Y8AsTe4S3 in R-3m, #166
functional: r2SCAN+rVV10
per-atom electron population of the occupied Y(4d) states: 2.2
per-atom electron population of the occupied As(4s) states: 1.4
DOS-weighted average of E − E_F over occupied As 4s states: -11.62 eV
per-atom electron population of the occupied As(4p) states: 3.9
DOS-weighted average of E − E_F over occupied As 4p states: -3.54 eV
per-atom electron population of the occupied Te(5s) states: 1.6

alpha-Li3VF6
functional: r2SCAN+U
per-atom electron population of the occupied V(3d) states: 2.9
centre of gravity of the occupied V 3d states with respect to the top of the valence band: -2.37 eV
per-atom electron population of the occupied F(2p) states: 5.7
centre of gravity of the occupied F 2p states with respect to the top of the valence band: -4.72 eV

Nb10Ga6C in P-31m, #162
functional: r²SCAN
per-atom electron population of the occupied C(2p) states: 3.2
DOS-weighted average of E − E_F over occupied C 2p states: -3.89 eV

CuAg14Zn in Amm2, #38
functional: r²SCAN
per-atom electron population of the occupied Cu(3d) states: 9.8
DOS-weighted average of E − E_F over occupied Cu 3d states: -2.45 eV
per-atom electron population of the occupied Ag(4d) states: 9.9
DOS-weighted average of E − E_F over occupied Ag 4d states: -4.85 eV
per-atom electron population of the occupied Zn(3d) states: 10
DOS-weighted average of E − E_F over occupied Zn 3d states: -7.63 eV

Gd3NbO7 in Pc, #7
functional: r²SCAN
per-atom electron population of the occupied O(2p) states: 4.9
centre of gravity of the occupied O 2p states with respect to the top of the valence band: -2.22 eV

KPtF6 in R-3
functional: r²SCAN
per-atom electron population of the occupied K(3p) states: 6.0
DOS-weighted average of E − E_F over occupied K 3p states: -10.31 eV
per-atom electron population of the occupied Pt(5d) states: 7.0
DOS-weighted average of E − E_F over occupied Pt 5d states: -4.37 eV
per-atom electron population of the occupied F(2p) states: 5.5
DOS-weighted average of E − E_F over occupied F 2p states: -3.20 eV

KIn4 in I4/mmm, #139
functional: r²SCAN
per-atom electron population of the occupied K(3p) states: 6.0
DOS-weighted average of E − E_F over occupied K 3p states: -15.00 eV
per-atom electron population of the occupied In(5s) states: 1.1
DOS-weighted average of E − E_F over occupied In 5s states: -5.42 eV
per-atom electron population of the occupied In(5p) states: 2.1
DOS-weighted average of E − E_F over occupied In 5p states: -2.68 eV

La2ZnMnO6 in P2_1/c, #14
functional: r2SCAN+U
per-atom electron population of the occupied La(5d) states: 1.1
centre of gravity of the occupied La 5d states with respect to the top of the valence band: -2.71 eV
per-atom electron population of the occupied La(4f) states: 0.2
centre of gravity of the occupied La 4f states with respect to the top of the valence band: -1.77 eV
per-atom electron population of the occupied Zn(3d) states: 9.9
centre of gravity of the occupied Zn 3d states with respect to the top of the valence band: -4.55 eV

Ba2BiAs2 in Cmmm, #65
functional: r2SCAN+rVV10
per-atom electron population of the occupied Ba(5p) states: 6.0
DOS-weighted average of E − E_F over occupied Ba 5p states: -13.85 eV
per-atom electron population of the occupied Bi(6s) states: 1.9
DOS-weighted average of E − E_F over occupied Bi 6s states: -10.39 eV
per-atom electron population of the occupied Bi(6p) states: 4.1
DOS-weighted average of E − E_F over occupied Bi 6p states: -1.82 eV

NbNi7As2 in I4/mmm
functional: r²SCAN
per-atom electron population of the occupied Nb(4d) states: 4.4
DOS-weighted average of E − E_F over occupied Nb 4d states: -3.70 eV
per-atom electron population of the occupied Ni(3d) states: 8.8
DOS-weighted average of E − E_F over occupied Ni 3d states: -2.53 eV
per-atom electron population of the occupied As(4s) states: 1.6
DOS-weighted average of E − E_F over occupied As 4s states: -12.81 eV

Fe12Ge3As2 in R32
functional: r²SCAN
per-atom electron population of the occupied As(4s) states: 1.7
DOS-weighted average of E − E_F over occupied As 4s states: -12.07 eV
per-atom electron population of the occupied As(4p) states: 4.0
DOS-weighted average of E − E_F over occupied As 4p states: -4.67 eV

SrPdGaAl in R3m, #160
functional: r²SCAN
per-atom electron population of the occupied Al(3p) states: 2.4
DOS-weighted average of E − E_F over occupied Al 3p states: -2.67 eV

Ti2Ir2BiAs in Pm, #6
functional: r²SCAN
per-atom electron population of the occupied Ti(3d) states: 2.8
centre of gravity of the occupied Ti 3d states with respect to the top of the valence band: -1.89 eV
per-atom electron population of the occupied Ir(5d) states: 8.1
centre of gravity of the occupied Ir 5d states with respect to the top of the valence band: -3.08 eV
per-atom electron population of the occupied Bi(6s) states: 1.7
centre of gravity of the occupied Bi 6s states with respect to the top of the valence band: -11.81 eV

TiRh2Al8 in Immm, #71
functional: r²SCAN
per-atom electron population of the occupied Ti(3d) states: 3.2
DOS-weighted average of E − E_F over occupied Ti 3d states: -1.33 eV
per-atom electron population of the occupied Rh(4d) states: 8.5
DOS-weighted average of E − E_F over occupied Rh 4d states: -3.21 eV
per-atom electron population of the occupied Al(3p) states: 2.1
DOS-weighted average of E − E_F over occupied Al 3p states: -3.81 eV

RbLiLa2Te4 in Cmcm, #63
functional: r2SCAN+rVV10
per-atom electron population of the occupied Rb(4p) states: 6.0
centre of gravity of the occupied Rb 4p states with respect to the top of the valence band: -10.54 eV
per-atom electron population of the occupied La(5d) states: 1.8
per-atom electron population of the occupied La(4f) states: 0.2
centre of gravity of the occupied La 4f states with respect to the top of the valence band: -0.77 eV
per-atom electron population of the occupied Te(5s) states: 1.7

Ga2Mo3O12 in Pbcn, #60
functional: r²SCAN
per-atom electron population of the occupied O(2p) states: 4.8
centre of gravity of the occupied O 2p states with respect to the top of the valence band: -1.94 eV